Calculated properties

compound & system & theory & remark & result \\
\hline
Al-terminated CsCl-type NiAl(100) roughened by 0.25 monolayer of its own atoms on random lattice sites & mean over 2 configurations, 131 Å² surface unit cell & LAK + Boltzmann transport & the same calculation in r2SCAN missed its lab check on pure metals & diffuse scattering fraction 1 - p (0 for specular scattering) 0.761; resistivity size-effect coefficient per surface, Δρ × t, thick-film limit 8.58 μΩ cm nm \\
fcc Rh(111) with one adsorbed Si atom per cell & 100 Å² surface cell & r2SCAN + Boltzmann transport & this method missed its lab check & diffuse scattering fraction 1 - p (0 for specular scattering) 0.754; resistivity size-effect coefficient per surface, Δρ × t, thick-film limit 3.91 μΩ cm nm; diffuse scattering cross-section per defect, σ$_{diff}$ 12.0 Å²; resistivity-thickness product increment from surface defects, per unit areal density (1 nm⁻²), referenced to the clean surface 0.62 μΩ cm nm \\
D022 Al3Ti(112) with one adsorbed C atom per cell & cell cross-section parallel to the surface: 110 Å² & PBEsol + Boltzmann transport & the same calculation in r2SCAN missed its lab check on pure metals & diffuse scattering fraction 1 - p (0 for specular scattering) 0.910; Δρ·d per surface, thick-film limit, averaged over current directions 22.96 μΩ cm nm; thickness-normalised excess resistivity Δρ·d for one surface of a thick film, current in the [11-1] direction 28.17 μΩ cm nm; thickness-normalised excess resistivity Δρ·d for one surface of a thick film, current in the [1-10] direction 17.74 μΩ cm nm; diffuse scattering cross-section per defect, σ$_{diff}$ 21.6 Å²; resistivity-thickness product increment from surface defects, per unit areal density (1 nm⁻²), referenced to the clean surface 5.44 μΩ cm nm \\
N/Ir(111) (fcc Ir) at 7.8 N atoms/nm² after random deposition and annealing & mean over 2 configurations, 102 Å² surface unit cell & PBEsol + Boltzmann transport & the same calculation in r2SCAN missed its lab check & diffuse scattering fraction 1 - p (0 for specular scattering) 0.846; resistivity size-effect coefficient per surface, Δρ × t, thick-film limit 4.97 μΩ cm nm \\